Computed values

Crystal, System, Functional, Remark, Quadrupole coupling C_Q of ¹⁷O [MHz]
amorphous InGaZnO4 of low density (4.75 g/cm³), "O atom (bonded to 1 In, 1 Ga and 2 Zn; 3.18 Å from the defect) at an O vacancy holding one H (charge -1; as H on metal; the missing O was bonded to 1 In, 1 Ga and 2 Zn; nearest metals Zn at 1.7 Å, Ga at 2.0 Å, Zn at 2.3 Å, In at 2.5 Å and Zn at 3.2 Å)", LAK on r2SCAN geometries, "such values missed their lab check; a learned potential made the glass; it may ionize in a larger cell; metals trap two of the electrons, and in HSE06 such forms are almost never as stable as charge +1; the sign means little, as η is near 1", 2.38